rhombohedral Hf3NH2 [R-3m] / DFT-PBEsol / density: 12.87 g/cm³ / energy above competing phases: -1 meV/atom / states at Fermi level: 0.29 per eV per atom
rhombohedral ScIrS3 [R-3] / DD-r2SCANH with spin-orbit coupling / computed band gap: 1.4 eV
tetragonal ZnCoAlO4 [P4122], temperature: 300 / DFT-HSE06 / lattice thermal conductivity along c at 300 K by the Boltzmann equation in HSE06: 39.63 W/(m K)
Zn2Ge5N8 [P-42m], (211) surface / DFT-r2SCAN (remark: may be polar) / surface energy: 1.9 J/m²
tetragonal AuGaTe2(100) surface [P42/mbc] / r2SCAN+rVV10 / surface energy: 0.3 J/m²
tetragonal Hf2Pt2InAs [I-42d] / DFT-r2SCAN / volume: 20 Å³ per atom
orthorhombic germanium ditelluride (GeTe2) [Ibam] / r2SCAN+rVV10 / density: 5.25 g/cm³ / energy above competing phases: 61 meV/atom / cohesive energy: 3.01 eV/atom / states at Fermi level: 0.13 per eV per atom
monoclinic In5Te6 [C2/m] / Eliashberg theory (on r2SCAN's linear response, with PBEsol's spin-orbit correction) / Sommerfeld coefficient γ in r2SCAN, with any correction for spin-orbit coupling: 9.77 mJ/(mol K²) / superconducting temperature by anisotropic Eliashberg theory in r2SCAN, with any correction for spin-orbit coupling: 0.4 K / electron-phonon coupling λ: 0.46 / superconducting temperature by isotropic Eliashberg theory: 0.4 K / London penetration depth without defects in r2SCAN, with any correction for spin-orbit coupling: 62 nm / coherence length without defects in r2SCAN, with any correction for spin-orbit coupling: 1987 nm